- tetragonal MgLaSn2 intermetallic (P4/mmm): HSE06 formation enthalpy -0.6 eV atom⁻¹
- NaCaAsO4 (I-4): RPA@r2SCAN formation enthalpy -2.2 eV atom⁻¹